Calculated properties

Task: estimate the binary-encounter-Bethe (BEB) theory on Hartree-Fock orbitals with an ωB97M-V threshold result for gaseous AlCl2(NMe2) (name: dichloro(dimethylamido)aluminium) (remark: not checked against measurements).
Answer: total electron-impact ionization cross section at the peak 16.1 Å² and peak position of the electron-impact ionization cross section 72 eV

Task: estimate the r²SCAN ΔSCF on r²SCAN+rVV10 geometries result for an Al atom (bonded to C and 2 Cl, and to Ni of the surface) of intact adsorbed AlMeCl2 on bare (110) face of NiAl (coverage 1.08 per nm²) (remark: its lab check passed, but had no case like this; its calibration, in a metal, may not carry over).
Answer: binding energy E_b of the aluminum 2p3/2 level with respect to the Fermi energy after calibration to one experimental line 73.31 eV

Q: What does rev-vdW-DF2 give for adsorbed layer of Co atoms on Si-terminated CoSi2(111) (1.12 nm² cell)?
A: The φ (coverage 0.9 nm⁻²) is 5.06 eV, the average net Bader charge on each adsorbate at 0.9 nm^-2 is -0.28 e, the φ (coverage 2.7 nm⁻²) is 4.92 eV, the average net Bader charge on each adsorbate at 2.7 nm^-2 is -0.30 e, the φ (coverage 5.4 nm⁻²) is 4.79 eV and the average net Bader charge on each adsorbate at 5.4 nm^-2 is -0.36 e.

Task: estimate the r²SCAN result for a Sb dopant on a Ga site (Sb_Ga) in gallium(III) arsenide (charge +1, 1 unpaired electron).
Answer: off-center displacement of Sb 0.02 Å

Task: estimate the r²SCAN+rVV10 result for a regular Si-Si bond site in the near-interface region of Si(001) with a nitrided SiO2 dielectric (1.2 Å into the Si from interface 1, total charge 0, reaction: Si-Si + HF → Si-F + H-Si) (remark: one path at one site in one model; not checked against measurements).
Answer: initial-state energy relative to the isolated neutral site and gas-phase HF -0.56 eV, energy at the top of the minimum-energy path relative to the unreacted neutral site and isolated HF 0.93 eV and ΔE_FS vs. neutral site + HF(g) -0.82 eV

Q: What does r²SCAN ΔSCF on r²SCAN+rVV10 geometries give for a C atom (in C9H24HfN3; bonded to 3 H and C; one of 3 alike) of the adsorbed product of the step N-H* + Hf(NEtMe)4 → N-Hf(NEtMe)3* + HNEtMe on α-cristobalite SiO2(101) with 4.9 NH2 per nm² (coverage 0.61 per nm²) (remark: its lab check passed, but had no case like this; one of several forms of this termination; the surface is metastable, as it has a lower form; the product may have lower forms)?
A: The binding energy E_b of the carbon 1s level with respect to the vacuum level of the surface without adsorbates (calibrated to one measured line) is 289.00 eV.

Task: estimate the HSE06 on r²SCAN+rVV10 geometries result for an antiparallel bilayer of PtSe2 on SnS2 in AbC AcB stacking (sites lettered from the bottom, anions in capitals, strained to a common lattice) (remark: not checked against measurements).
Answer: calculated energy gap 1.11 eV

Task: estimate the PBEsol on HSE06 geometries result for a N–H defect pair (N_O–H_i) in monoclinic zirconium oxide (charge -1, spin 1/2, on the O site with 3 Zr at a mean 2.09 Å, about C1 symmetry, nucleus: Zr with 7 O at 2.05 to 2.30 Å, 5.77 Å from the atom with the most spin) (remark: this charge is never the stable one).
Answer: Voronoi spin population of the atom 0.014 electrons

Task: estimate the HSE06+rVV10 on r²SCAN+rVV10 geometries result for one aluminum atom on free-standing monolayer 1H-MoSe2 with oxygen in place of one selenium of the upper face (remark: not checked against measurements).
Answer: permeation barrier through the sheet from the upper side, relative to the adsorption site where the atom lands 2.66 eV and ΔE‡ for upward passage through the sheet, relative to the landing site on the lower face 1.75 eV

Q: What does PBEsol ΔSCF on r²SCAN+rVV10 geometries give for a surface Ir atom (bonded to 9 Ir, and to W of the adsorbate; level with the adsorbate-free surface's top heavy atom; one of 3 alike) beside the adsorbed product of the step W(CO)5* → W(CO)4* + CO* (earlier: W(CO)6 dissociates at its bond to CO) on pristine Ir(111) (coverage 0.98 per nm²) (remark: its lab check passed, but had no case like this; the product may have lower forms)?
A: The binding energy E_b of the iridium 4f7/2 level with respect to the Fermi energy after calibration to one experimental line is 60.50 eV and the ΔE_B(Ir 4f7/2) relative to the substrate line is -0.31 eV.

Q: What does rev-vdW-DF2 give for adsorbed CH3 on Mo(110) with preadsorbed C at 12.5 atoms/nm² (1.12 nm² cell) (remark: the surface itself rearranges; the layer rearranges into a lower form than its reference; an adsorbed state may be short-lived; may include a further rebuilding of the surface)?
A: The net QTAIM charge on the adsorbate is -0.48 e, the change in work function due to adsorption is 0.06 eV and the ω_max of the adsorbate (harmonic) is 2963 cm^-1.

Task: estimate the HSE06 on r²SCAN geometries result for cleavage on the (100) plane of TiO2 (P42/mnm) (rutile-type structure, cut between atomic planes 0.50 Å apart, with O outermost on both sides) (remark: not checked against measurements).
Answer: relaxed work of separation W_sep in the 1×1 surface cell (both surfaces combined) 1.533 J/m^2

Task: estimate the HSE06-D3(BJ)//r²SCAN+rVV10 result for the reaction Zn(SCH3)* + F* + CH3SH(g) → Zn(SCH3)2* + HF(g) at a top Zn atom (originally bonded to 4 F and 1 O) on F-terminated wurtzite ZnO(10-10) with 11.9 F/nm² (1.34 nm² cell) (remark: not checked against measurements; the surface is metastable, as it has a lower form).
Answer: ΔE_uptake of the ligand -0.39 eV

Task: estimate the PBEsol result for a single Ru adatom at a B step (with a triangular microfacet), with Mn in every third site of its edge, of Ru(0001) (remark: functionals disagree on its spin; the added element's arrangement is assumed).
Answer: step-foot site energy referenced to the terrace -0.605 eV

Q: What does r²SCAN+rVV10//rev-vdW-DF2 give for protonation of adsorbed acac by H2O2* to form Hacac* and OOH* on Rh(111) (Hacac: acetylacetone (enol), acac: acetylacetonate) (remark: not checked against measurements; a bond is so stretched that an adsorbate may be little more than its pieces; the slab's lower magnetic state isn't used)?
A: The reaction energy at infinite separation of the adsorbed species is -0.07 eV.

Task: estimate the r²SCAN+rVV10 + harmonic transition-state theory on rescaled r²SCAN geometries and vibrations result for N migration by the interstitial mechanism in NiSi (Pnma) (in the fastest direction, along [100]) (remark: not checked against measurements; one hop wasn't confirmed by a DFT saddle, so a barrier may be higher; reaching this path from the most stable site may cost more).
Answer: log₁₀ D (D in m²/s) at 100 °C -18.6, log₁₀ D (D in m²/s) at 400 °C -13.3, log₁₀ D (D in m²/s) at 800 °C -10.9, Arrhenius activation energy E_a of diffusion at 400 °C 0.88 eV and log₁₀[D₀/(m² s⁻¹)] at 400 °C -6.8

Task: estimate the PBE0-D3(BJ) on r²SCAN+rVV10 geometries result for the reaction Si-O + H2 → Si-H + H-O of one molecule with one Si-O bond in SiCO glass without hydrogen (carbon content 9 at.%, represented by Si42C10O64) (lowest found in a search over such bonds) (remark: barely checked against measurements; the glass is a bond-switching model; probably about 0.2 eV too low, to judge by coupled cluster on molecules).
Answer: relative TS energy ΔE_TS (w.r.t. the gas-phase reactant and guest-free glass) 1.38 eV

Q: What does PBEsol give for an Au dopant on a Sn site (Au_Sn) in rutile stannic oxide (charge +1)?
A: The separation between the gold atom and each of its 6 nearest oxygen atoms is 2.01 Å and the spring constant along the Au–O axis for each of the 6 nearest O atoms is 12.1 eV/Å².

Q: What does r²SCAN+rVV10 give for a coherently strained Al film on bare ZrN(100) (2 monolayers)?
A: The work function Φ is 4.30 eV, the d_min(first layer–N_sub) is 1.97 Å, the Bader charge per atom in the first layer is 0.35 e and the absolute value of the Hirshfeld-projected spin moment per atom, top layer is 0.00 μ_B.

Q: What does r²SCAN ΔSCF on r²SCAN+rVV10 geometries give for a surface In atom (bonded to 3 O and 3 F; 1.5 Å below the surface's top heavy atom) of fluorinated bixbyite In2O3(111), with 3.4 bridging F per nm² (remark: its lab check passed, but had no case like this)?
A: The ΔE_B(In 3d5/2) relative to the substrate line is 0.95 eV, the initial-state term of ΔE_B(In 3d5/2) relative to the substrate line is 0.64 eV and the relaxation contribution to the In 3d5/2 chemical shift with respect to the substrate peak is 0.31 eV.

Q: What does transition-state theory on optB88-vdW//r²SCAN+rVV10 give for the reaction MoCl5 → MoCl4* + Cl* at a full inhibitor layer of ethanol (bound by EtOH + OH* → C2H5O* + H2O; 4.7 per nm²), less one molecule per cell, on amorphous Ta2O5 with 4.7 OH/nm² (1.27 nm² cell, gas at 10 Pa) (remark: not checked against measurements; from a constrained structure, not a true saddle; one patch of a glass that a learned potential made; other bonds change too; the product can fall back, so it assumes a further step that takes 1 s; the slab has a lower form; with estimated vibrations)?
A: The lg(r_net / s⁻¹) per site, competing pathways excluded, T = 250 °C is -10.9, the lg(r_net / s⁻¹) per site, competing pathways excluded, T = 400 °C is -11.4 and the lg(r_net / s⁻¹) per site, competing pathways excluded, T = 550 °C is -11.7.

Q: What does r²SCAN+rVV10//rev-vdW-DF2 give for the reaction Ru(dmbd)(CO)* → Ru(CO)* + dmbd* on Ru/Si-terminated CsCl-type RuSi(110) (dmbd: 2,3-dimethylbutadiene) (remark: this method puts whole depositions too far uphill)?
A: The reaction energy at infinite separation of the adsorbed species is 1.05 eV.

Q: What does ωB97X-D3(BJ) give for gaseous MoCl4(NMe2)⁻ (triplet, anion of: tetrachloro(dimethylamido)molybdenum)?
A: The maximum Hirshfeld spin population on a single Cl atom is 0.09 and the Hirshfeld spin population on the dimethylamido ligand is 0.00.

Task: estimate the a collision-limit estimate on CCSD(T)//PBE0-D3(BJ) with Lindemann falloff result for the gas-phase reaction CHF3 → CHF2 + F (remark: not checked against measurements).
Answer: log10(k_max / s⁻¹) at 300 °C in 100 Pa N2, with k_max an upper bound on the rate constant -32.9

Task: estimate the r²SCAN molecular dynamics result for the recoil ejection of CuF from the surface of F/Cu(111) at a coverage of 1.5 atoms/nm² (kick along the outward normal to the group CuF as a whole with ligands that it shared with its neighbours, which has 9 Cu-Cu and 2 F-Cu bonds to the surface and whose Cu lies 1.40 Å below the highest atom, 0.66 nm² cell at 0 K, one trajectory after a recoil of 5.423 eV) (remark: may be off, as the trajectory didn't conserve energy well).
Answer: largest slab-atom displacement at the moment the ejected CuF comes clear 0.17 Å

Q: What does ωB97X-D3(BJ) give for gaseous TiF2(NMe2)2⁻ (doublet, anion of: bis(dimethylamido)difluorotitanium)?
A: The ZPE is 4.499 eV.

Task: estimate the a collision-limit estimate on PBE0-D3(BJ) result for the gas-phase reaction [Ti(OH)4]2 → 2 Ti(OH)4 (remark: not checked against measurements; at the collision or kT/h limit).
Answer: log10 of an upper bound on the high-pressure rate constant in s⁻¹ at 400 °C 13.1

Q: What does HSE06 on r²SCAN geometries give for an O atom (bonded to 1 In and 2 Ga; 2.86 Å from the defect) at an O vacancy holding one H (charge -1; as H on metal; the missing O was bonded to 3 In and 1 Ga; nearest metals Zn at 1.4 Å, In at 1.8 Å, In at 2.3 Å, Ga at 3.0 Å and Ga at 3.5 Å) in amorphous InGaZnO4 of low density (5.53 g/cm³) (remark: such values missed their lab check; a learned potential made the glass; metals trap two of the electrons, and in HSE06 such forms are almost never as stable as charge +1; includes a lasting rearrangement of the glass)?
A: The ¹⁷O quadrupole coupling constant (C_Q) is 3.71 MHz.

Task: estimate the rev-vdW-DF2 result for the reaction SiFN(CH3)2* → N(CH3)2* + SiF* on Si-terminated tetragonal MoSi2(112) (remark: this method missed its lab check; the surface itself rearranges; the top lies below the separated reactants or products).
Answer: energy barrier for the surface reaction from the adsorbed initial state 0.14 eV

Q: What does RPBE//r²SCAN+rVV10 give for the ligand transfer F* + Al(CH3)3 → CH3* + AlF(CH3)2, which hands CH3 to a top La atom (originally bonded to 9 F) on (0001) facet of LaF3 (1.33 nm² cell) (remark: not checked against measurements)?
A: The energy of adsorption before the reaction step (negative if bound) is -0.20 eV and the ΔE from separated reactants to adsorbed products, prior to desorption is 0.84 eV.

Task: estimate the PBEsol on r²SCAN geometries result for an extra Bi atom in amorphous Ta2N (relaxed from the largest voids, mean over sites) (remark: not checked against measurements; a learned potential made the glass; the glass settled further at some sites).
Answer: solution energy with respect to elemental bulk Bi 0.78 eV

Q: What does PBEsol give for a Ti dopant on a Ga site (Ti_Ga) in beta-gallia (C2/m) (octahedral Ga site, charge +1)?
A: The interatomic distance r between Ti and its 5th–6th closest O atoms is 2.10 Å and the Ti–O stretching force constant for the 5th to 6th nearest O atoms is 1.0 eV/Å².